First-principles data

transition-state theory on rev-vdW-DF2//r2SCAN+rVV10 (no better than guessing on published processes) gives the initial uptake of dicarbonyl(cyclopentadienyl)(ethyl)ruthenium after the inhibitor bis(dimethylamino)dimethylsilane (100 Pa; a full layer wherever it stays) on uncovered Ru(0001) compared with a SiOCH surrogate, methylated amorphous SiO2 carrying 2.8 Si-bound CH3 and 1.4 OH per nm² (gas-phase precursor at a pressure of 10 Pa) (remark: this method missed its lab check on sticking probabilities; first steps on ideal surfaces, not a film's selectivity; one patch of a glass that a learned potential made; the slab may have a lower form; this approach missed its lab check on selectivity; uptake on Ru(0001) may be too high) a decadic logarithm of the uptake rate ratio r(Ru(0001))/r(SiOCH) at 150 °C of 7.0, a decadic logarithm of the uptake rate ratio r(Ru(0001))/r(SiOCH) at 250 °C of 4.8 and a decadic logarithm of the uptake rate ratio r(Ru(0001))/r(SiOCH) at 350 °C of 3.7.